Simulation summary

1. grain-boundary Cl in fcc Au, S11 (113)[1-10] symmetric tilt boundary, Γ = 1/0.71 atoms/nm²: DFT (PBEsol) (remark: the same calculation in r2SCAN missed its lab check) segregation energy from a substitutional site in bulk Au (negative if bound) (most stable site) -0.36 eV